Formula, Space group, Theory, Result
Ta2Mn21C6, "Fmm2, no. 42", DFT (r2SCAN), mean Bader basin volume V_Bader of Ta 14.8 Å³; mean Bader basin volume V_Bader of Mn 10.7 Å³; mean Bader basin volume V_Bader of C 9.6 Å³
Na2CuMnBr6, P1, r2SCAN+U+rVV10, mean Bader basin volume V_Bader of Na 9.5 Å³; mean Bader basin volume V_Bader of Cu 12.4 Å³; mean Bader basin volume V_Bader of Mn 12.3 Å³; mean Bader basin volume V_Bader of Br 37.4 Å³